Computed values

PbO2 (I41/amd) | DFT (r2SCAN) | mh (∥ ab): 2.2 mₑ | c-axis hole effective mass: 6.1 mₑ
Tl3Np2PuSe6 (C2/m) | r2SCAN+rVV10 | b-axis hole effective mass: 0.45 mₑ | mh* (∥ a): 1.4 mₑ
La2CoTi3O10 (I-4m2) | r2SCAN+U | mh (∥ ab): 6.4 mₑ
BaZnAlF7 (P21/c) | DFT (r2SCAN) | hole effective mass at 24° from [101]: 21 mₑ | b-axis hole effective mass: 28 mₑ
KIn5S8 (C2/m) | DFT (r2SCAN) | mh* (16° from c): 0.69 mₑ | b-axis hole effective mass: 1.4 mₑ | hole effective mass at 16° from the normal to the bc plane: 5.2 mₑ
Ba2SnP2 (P21/c) | r2SCAN+rVV10 | b-axis hole effective mass: 0.80 mₑ | hole effective mass at 14° from the normal to the bc plane: 0.85 mₑ | mh* (14° from c): 1.1 mₑ
K2MnAuBr6 (I4/m) | r2SCAN+U+rVV10 | mh (∥ ab): 1.9 mₑ | c-axis hole effective mass: 0.32 mₑ
C4H6N2O6 (P-1) | r2SCAN+rVV10 | hole effective mass at 7° from [01−1]: 1.2 mₑ | hole effective mass at 21° from the normal to the bc plane: 2.3 mₑ | hole effective mass at 19° from [011]: 15 mₑ
CsYSeS (P-3m1) | r2SCAN+rVV10 | mh (∥ ab): 0.59 mₑ
CsHgScSe3 (Cmcm) | r2SCAN+rVV10 | mh* (∥ a): 0.25 mₑ | c-axis hole effective mass: 1.0 mₑ | b-axis hole effective mass: 10 mₑ
TlIn2GaBr4 (P2/m) | r2SCAN+rVV10 | hole effective mass at 11° from the normal to the bc plane: 0.33 mₑ | b-axis hole effective mass: 0.34 mₑ | mh* (11° from c): 0.35 mₑ
Ru4H3BC12O12 (Cm) | r2SCAN+rVV10 | hole effective mass at 6° from the normal to the bc plane: 32 mₑ | b-axis hole effective mass: 39 mₑ
Ba(H2S)(SH)2 (Pmc21) | r2SCAN+rVV10 | mh* (∥ a): 2.9 mₑ | b-axis hole effective mass: 6.4 mₑ | c-axis hole effective mass: 10 mₑ
Ca4SnS5 (I4) | DFT (r2SCAN) | mh (∥ ab): 10 mₑ | c-axis hole effective mass: 0.12 mₑ
Ba2BiIrO6 (P-1) | DFT (r2SCAN) | hole effective mass at 24° from the b axis: 1.8 mₑ | hole eff. mass (31° from ab-plane normal): 4.5 mₑ | hole effective mass at 2° from the normal to the bc plane: 23 mₑ
Al2AmSe4 (Cccm) | r2SCAN+rVV10 | c-axis hole effective mass: 11 mₑ | b-axis hole effective mass: 12 mₑ | mh* (∥ a): 27 mₑ
Sr2Ca2Bi2Se (I4/mmm) | r2SCAN+rVV10 | mh (∥ ab): 1.2 mₑ | c-axis hole effective mass: 0.17 mₑ
LaAcInN3 (P21/m) | DFT (r2SCAN) | mh* (∥ a): 0.44 mₑ | b-axis hole effective mass: 5.3 mₑ | hole effective mass mh* normal to the (001) plane: 11 mₑ
CsRb2HTe (P4/mmm) | r2SCAN+rVV10 | mh (∥ ab): 0.87 mₑ | c-axis hole effective mass: 4.1 mₑ
RbK3Zn2H8 (P-3m1) | DFT (r2SCAN) | mh (∥ ab): 4.5 mₑ | c-axis hole effective mass: 2.4 mₑ
Ra4Mn3AmO12 (R-3m) | r2SCAN+U | mh (∥ ab): 16 mₑ
Ba9Nb2O(CN2)N8 (P-1) | DFT (r2SCAN) | hole effective mass at 21° from [110]: 12 mₑ | hole eff. mass (11° from ab-plane normal): 15 mₑ | hole effective mass at 8° from [1−10]: 18 mₑ
Lu5Os2O12 (C2/m) | DFT (r2SCAN) | mh* (∥ a): 7.1 mₑ | b-axis hole effective mass: 9.4 mₑ
KIBr6 (P1) | r2SCAN+rVV10 | hole effective mass at 24° from [110]: 1.1 mₑ | hole effective mass at 9° from [1−10]: 1.6 mₑ | hole eff. mass (2° from ab-plane normal): 23 mₑ
YBi3Se6 (P21/m) | r2SCAN+rVV10 | mh* (3° from c): 0.52 mₑ | b-axis hole effective mass: 1.1 mₑ | hole effective mass at 3° from the normal to the bc plane: 2.5 mₑ
RbAg2AsSe4 (I222) | r2SCAN+rVV10 | b-axis hole effective mass: 0.34 mₑ | mh* (∥ a): 0.36 mₑ | c-axis hole effective mass: 0.56 mₑ
Al(SO4)F (C2/c) | DFT (r2SCAN) | hole effective mass at 7° from the normal to the bc plane: 2.4 mₑ | b-axis hole effective mass: 3.3 mₑ | mh* (7° from c): 11 mₑ
ordered LiIn0.5Al0.5Te2 (I-4) | r2SCAN+rVV10 | mh (∥ ab): 0.85 mₑ | c-axis hole effective mass: 0.73 mₑ
Bi2TeS2 (R-3m) | r2SCAN+rVV10 | mh (∥ ab): 0.95 mₑ | c-axis hole effective mass: 2.0 mₑ
Cs2MgCl4 (Pnma) | r2SCAN+rVV10 | b-axis hole effective mass: 1.2 mₑ | c-axis hole effective mass: 18 mₑ | mh* (∥ a): 25 mₑ
BaMnPtO6 (P312) | DFT (r2SCAN) | mh (∥ ab): 6.5 mₑ
CaNiPtO4 (Imma) | r2SCAN+U | mh* (∥ a): 0.74 mₑ | c-axis hole effective mass: 14 mₑ | b-axis hole effective mass: 16 mₑ